DFT results

one H atom on freestanding h-BN monolayer with a 4-atom nanopore (one B and its 3 nearest neighbours missing) was studied in RPBE-D3(0) on r2SCAN+rVV10 geometries (remark: r2SCAN+rVV10 missed the one such barrier measured; bonds of the sheet break open; partly strain, at r2SCAN+rVV10's lattice constant), where its transition-state energy E$_{TS}$ for penetration (isolated-atom reference) equals -1.28 eV, its energy relative to ½ H$_2$ at the transition state for passing through equals 1.00 eV and its energy at the transition state for passing through, with respect to adsorption on the pristine sheet equals -1.24 eV.

an extra Cl atom in amorphous Ta50N32O18 (mean over cells, without zero-point energy) was studied in PBEsol on rescaled r2SCAN geometries (remark: not checked against measurements; a cell of the glass isn't fully settled; the settled glass's own saddles weren't calculated, which makes the barrier unsure; an unconverged hop may be higher; leaves out a cell with no converged saddle; for H in metallic glasses such barriers are mostly above the measured ones; a learned potential made the glass), where its permeation activation energy (per atom, referenced to gas-phase Cl$_2$) equals 2.92 eV.

interstitial N in the subsurface of Si-terminated PtSi(011) (with b < a < c, N loading of 1.3 atoms/nm², energetically preferred site 2.37 to 4.73 Å deep) was studied in rev-vdW-DF2, where its maximum relaxation distance of any host atom equals 1.00 Å and its host deformation energy equals 1.98 eV.

The removal of one surface atom as CF(g) on diamond(100)-(2×1), with one H on each dimer atom, after replacing 1.0 H per nm² by F (1.01 nm² cell) was studied in r2SCAN+rVV10 (remark: not checked against measurements; an upper bound), where its lowest removal energy found among the sites, with any ligands supplied by the surface equals 9.15 eV.

An O atom (bonded to 4 Zn; 3.35 Å from the defect) at interstitial H (charge +1; as a hydroxyl; nearest metals Ga at 2.4 Å, In at 2.5 Å, Zn at 2.6 Å, Zn at 2.7 Å and In at 3.2 Å) in a-InGaZnO (In:Ga:Zn = 2:1:3) was studied in r²SCAN (remark: not checked against measurements; a learned potential made the glass; includes a lasting rearrangement of the glass; without the cell's charged background, about 0.2 eV higher per unit of positive charge; with the core hole its sign may differ), where its O 1s BE shift (initial state only) vs. mean O BE of the defect-free film equals -0.07 eV and its O 1s BE shift (initial state only, same atom, defective minus pristine) equals 0.24 eV.

Nb at the Zr position neighboring F at the O position in monoclinic ZrO$_2$ (most favourable atomic arrangement for each defect charge) was studied in HSE06 (remark: the pair may not be bound; the supercell may bias an open shell's anisotropy; its two charges lie on unlike sites or axes; not checked against measurements), where its (+2/+1) charge transition level above the VBM at -1.5% hydrostatic volume change equals 3.549 eV, its (+2/+1) charge transition level above the VBM at +1.5% hydrostatic volume change equals 3.511 eV, its (+2/+1) charge transition level above the VBM at -2% biaxial strain in the (001) plane equals 3.745 eV, its (+2/+1) charge transition level above the VBM at +2% biaxial strain in the (001) plane equals 3.381 eV, its Fermi level above E$_V$ at which the stable charge state changes between +2 and +1, at -1% strain under uniaxial stress along [100] equals 3.577 eV and its Fermi level above E$_V$ at which the stable charge state changes between +2 and +1, at +1% strain under uniaxial stress along [100] equals 3.460 eV.

The reaction Hf-O + H2S → Hf-SH + H-O of one molecule with one Hf-O bond in non-crystalline HfSiO$_4$ (one bond chosen as representative, 2.02 Å long, coordination 6 O at the attacked Hf and 3 Hf at the leaving O, angles to the bond at that O 113° and 147°) was studied in r2SCAN on r2SCAN+rVV10 geometries (remark: barely checked against measurements; a learned potential made the glass; other bonds change too; probably about 0.2 eV too low, to judge by coupled cluster on molecules; the search is unsure in glasses with a metal; the attacked bond doesn't fully break; includes a lasting rearrangement of the glass), where its E$_{TS}$ (vs. free gas + empty glass) equals 1.85 eV.

The reaction P (second layer) + Ge (top layer) → P (top layer) + Ge (second layer) (direct exchange between the top two layers; the two bonded atoms swap places directly, with no adatom or vacancy to help) on 2×1-reconstructed clean Ge(001) (A = 2.56 nm² per surface cell) was studied in HSE06-D3(BJ)//r2SCAN+rVV10 (remark: not checked against measurements; the reference surface relaxed to a lower form), where its reaction energy (negative = exothermic) equals -0.10 eV and its energy of reaction to the product, lowest-energy site found equals -0.18 eV.